Simulation summary

formula; symmetry; system; theory; remark; ratio of the ideal strength to the shear modulus
GeTe; R3m, No. 160; polar rhombohedral structure, shear on the (0001) plane along [-12-10], other stress components relaxed; r2SCAN meta-GGA; "this method missed its lab check; the functionals may not fail in the same way"; 0.043